Simulation summary

We ran HSE06 on the (001) surface of TiMoSi (space group Pnma) (16.1 Å film) (remark: doubtful: it includes the strain energy of another functional's geometry) and found that its surface energy σ is 2.70 J/m2. We ran HSEsol+SOC on the (100) facet of tetragonal BaRuP (space group P4/nmm) (film thickness 8.1 Å) (remark: doubtful: it includes the strain energy of another functional's geometry) and found that its surface energy σ is 1.09 J/m2. We ran PET-OMat-S (machine-learned potential) on the (101) facet of tetragonal Ti3Mo2Zn (space group P4/mmm) (film thickness 6.0 Å) and found that its surface energy σ is 2.13 J/m2. When the (11-20) facet of rhombohedral YLuO3 (space group R3c) (film thickness 8.5 Å) is calculated with r²SCAN+D3(BJ), the surface energy σ is 1.61 J/m2. We ran r²SCAN+SOC on the (110) facet of tetragonal V5WRu4 (space group P4/mmm) (film thickness 4.2 Å) (remark: doubtful: it includes the strain energy of another functional's geometry) and found that its surface energy σ is 2.65 J/m2. We ran N12-SX on the (100) facet of tetragonal KLi2F3 (space group I4/mmm) (film thickness 3.8 Å) (remark: doubtful: it includes the strain energy of another functional's geometry) and found that its surface energy σ is 0.44 J/m2. We ran HSE06 on the (11-20) facet of hexagonal Ta2WN3 (space group P-6m2) (film thickness 4.4 Å) (remark: doubtful: it includes the strain energy of another functional's geometry) and found that its surface energy σ is 3.07 J/m2. We ran PBEsol on the (100) facet of tetragonal Ag2HgGeSe4 (space group I-42m) (film thickness 5.9 Å) and found that its surface energy σ is 0.40 J/m2. When the (001) facet of orthorhombic Ti5TaRu6 (space group Immm) (film thickness 19.5 Å) is calculated with r²SCAN+SOC (remark: doubtful: it includes the strain energy of another functional's geometry), the surface energy σ is 2.66 J/m2. When the (110) facet of tetragonal W5Mo (space group P4/mmm) (film thickness 4.5 Å) is calculated with r²SCAN, the surface energy σ is 3.28 J/m2. When the (010) facet of monoclinic Bi4SeTe5 (space group C2/m) (film thickness 8.7 Å) is calculated with SevenNet-0 (machine-learned potential), the surface energy σ is 0.21 J/m2. When the (110) facet of orthorhombic GaAsO4 (space group C222_1) (film thickness 5.0 Å) is calculated with MACE-MPA-0+D3(BJ) (machine-learned potential), the surface energy σ is 0.58 J/m2. We ran PBEsol on the (110) surface of EuHg (space group Pm-3m) (13.4 Å film) and found that its surface energy σ is 0.73 J/m2. We ran vdW-DF3-opt2 on the (100) facet of tetragonal Ir4Ni (space group I4/m) (film thickness 6.0 Å) (remark: doubtful: it includes the strain energy of another functional's geometry) and found that its surface energy σ is 3.59 J/m2. We ran MACE-MPA-0+D3(BJ) (machine-learned potential) on the (010) facet of monoclinic Cd3O2S (space group Cc) (film thickness 17.0 Å) and found that its surface energy σ is 0.68 J/m2. When the (001) surface of Mg5In6Al (space group Immm) (6.8 Å film) is calculated with PET-OMAD-S (machine-learned potential), the surface energy σ is 0.58 J/m2. When the (110) facet of tetragonal Hf2Pd3Ag (space group P4mm) (film thickness 7.3 Å) is calculated with HSE06 (remark: doubtful: it includes the strain energy of another functional's geometry), the surface energy σ is 1.59 J/m2. We ran MACE-MPA-0 (machine-learned potential) on the (110) facet of tetragonal PtHg (space group P4/mmm) (film thickness 4.2 Å) and found that its surface energy σ is 0.70 J/m2. When the (100) facet of tetragonal CaMgIn (space group P4/nmm) (film thickness 4.4 Å) is calculated with BEEF-vdW, the surface energy σ is 0.70 J/m2. When the (010) surface of Tl2Cu2ZrS4 (space group C2/m) (3.7 Å film) is calculated with PBEsol, the surface energy σ is 0.39 J/m2. We ran PBEsol on the (100) facet of tetragonal La2Pt2In (space group P4/mbm) (film thickness 11.8 Å) and found that its surface energy σ is 1.32 J/m2. When the (100) surface of NbNiSi (space group P4/nmm) (5.3 Å film) is calculated with r²SCAN+rVV10, the surface energy σ is 3.11 J/m2. We ran HSE06 on the (100) surface of LaPdGe2Si (space group I4mm) (4.4 Å film) (remark: doubtful: it includes the strain energy of another functional's geometry) and found that its surface energy σ is 0.92 J/m2. We ran r²SCAN+rVV10 on the (010) facet of monoclinic Zr2IrP (space group P2_1/m) (film thickness 7.6 Å) (remark: doubtful: it includes the strain energy of another functional's geometry) and found that its surface energy σ is 2.16 J/m2. When the (11-20) surface of BaCaAs2 (space group P-6m2) (11.8 Å film) is calculated with HSE06 (remark: doubtful: it includes the strain energy of another functional's geometry), the surface energy σ is 0.78 J/m2. We ran r²SCAN+SOC on the (100) facet of tetragonal CaZn2GaAl (space group I-4m2) (film thickness 8.1 Å) (remark: doubtful: it includes the strain energy of another functional's geometry) and found that its surface energy σ is 1.07 J/m2. When the (110) surface of NiMoO4 (space group Cmcm) (4.7 Å film) is calculated with r²SCAN+rVV10 (remark: doubtful: it includes the strain energy of another functional's geometry), the surface energy σ is 0.76 J/m2. When the (110) surface of YHf4Ru5 (space group P4/mmm) (9.1 Å film) is calculated with HISS (remark: doubtful: it includes the strain energy of another functional's geometry), the surface energy σ is 2.71 J/m2. We ran HSE06 on the (100) facet of monoclinic TiNb4 (space group C2/m) (film thickness 13.4 Å) (remark: doubtful: it includes the strain energy of another functional's geometry) and found that its surface energy σ is 2.55 J/m2. When the (111) facet of body-centered cubic Sr (film thickness 10.8 Å) is calculated with PBEsol+D3(BJ) (remark: doubtful: it includes the strain energy of another functional's geometry), the surface energy σ is 0.56 J/m2. When the (001) surface of TiVGe (space group P4/nmm) (14.0 Å film) is calculated with PBEsol, the surface energy σ is 2.15 J/m2. When the (0001) facet of hexagonal Mg4In3 (space group P6_3/m) (film thickness 5.3 Å) is calculated with LDA (remark: doubtful: it includes the strain energy of another functional's geometry), the surface energy σ is 0.66 J/m2.